DFT results

## SrAlSi (P63/mmc)
DFT (r2SCAN) results
average volume per atom: 24.9 Å³/atom

## SrCm₂O₄ (Cmcm, orthorhombic)
DFT (r2SCAN) results
average volume per atom: 16.1 Å³/atom